Calculated properties

amorphous phase of In-Ga-Zn-O with 10:1:1 cation stoichiometry, O atom (bonded to 4 In; 3.77 Å from the defect) (the lower in coupling of 2 such) at an O vacancy with one H 3.3 Å away (charge -1; as H on metal; the missing O was bonded to 2 Ga and 1 Zn; the metals nearest to the vacant site are Ga at 1.6 Å, In at 2.0 Å, Ga at 2.2 Å, Zn at 3.3 Å and In at 3.7 Å) / HSE06 on r2SCAN geometries (remark: such values missed their lab check; a learned potential made the glass; it may ionize in a larger cell; metals trap two of the electrons, and in HSE06 such forms are almost never as stable as charge +1; includes a lasting rearrangement of the glass) / ¹⁷O C_Q: -3.00 MHz
amorphous InGaO_x (In/Ga = 3/1), O atom (bonded to 1 In and 2 Ga; 3.98 Å from the defect) at interstitial H (charge -1; as H on metal; nearest metals In at 1.8 Å, In at 2.3 Å, Ga at 2.4 Å, Ga at 2.6 Å and Ga at 2.9 Å) / DFT (r2SCAN) (remark: such values missed their lab check; a learned potential made the glass; it may ionize in a larger cell; usually not the lowest form at this charge) / ¹⁷O C_Q: 4.07 MHz / quadrupolar asymmetry parameter η_Q: 0.73
amorphous InGaO_x (In/Ga = 1/5), O atom (bonded to 1 In and 2 Ga; 3.67 Å from the defect) at an O vacancy holding one H (charge +1; as H on metal; the missing O was bonded to 1 In and 2 Ga; nearest metals Ga at 1.6 Å, In at 2.3 Å, Ga at 2.7 Å, Ga at 2.9 Å and Ga at 3.2 Å) / DFT (r2SCAN) (remark: such values missed their lab check; a learned potential made the glass; includes a lasting rearrangement of the glass) / ¹⁷O C_Q: 6.68 MHz / quadrupolar asymmetry parameter η_Q: 0.46
amorphous In-Ga-Zn oxide (In:Ga:Zn = 1:4:1), O atom (bonded to 1 In and 2 Ga; to 2 In and 2 Ga without the defect; 2.57 Å from the defect) at an O vacancy with one H 2.5 Å away (charge +1; as H on metal; the missing O was bonded to 3 Ga; the metals nearest to the vacant site are Ga at 1.8 Å, Ga at 2.2 Å, Ga at 2.3 Å, Zn at 2.8 Å and Ga at 3.1 Å) / HSE06 on r2SCAN geometries (remark: such values missed their lab check; a learned potential made the glass) / ¹⁷O C_Q: 4.21 MHz